amorphous phase of In-Ga-Zn-O with 2:1:3 cation stoichiometry, O atom (neighbours Zn at 1.94 Å (which has 4 O), In at 2.04 Å (4 O), In at 2.10 Å (5 O); 3.88 Å from the defect) at interstitial H (charge -1; as H on metal; nearest metals Zn at 1.7 Å, In at 1.8 Å, Zn at 2.7 Å, Zn at 2.8 Å and Zn at 3.0 Å) by HSE06 on r²SCAN geometries (remark: such values missed their lab check; a learned potential made the glass; usually not the lowest form at this charge; includes a lasting rearrangement of the glass; the sign means little, as η is near 1) -> ¹⁷O quadrupolar coupling constant C_Q -4.33 MHz, η$_Q$ 0.94
amorphous In-Zn-O with In:Zn = 5:1, O atom (bonded to 4 In at 2.07 to 2.24 Å), defect-free, quenched sample 7 by r²SCAN with semicore states (remark: such values missed their lab check; a learned potential made the glass; the sign means little, as η is near 1) -> ¹⁷O quadrupolar coupling constant C_Q -2.18 MHz